BaB2O4 (R3c), -2% uniaxial strain along [0001] / HSE / theoretical band gap E_g 6.7 eV [observed: unstrained BaB2O4 (β, R3c): band gap 6.43 eV (single crystal, 298 K, direct)]
CoIrAg14 (Cmmm, #65) / HSE12s / theoretical band gap E_g 0.0 eV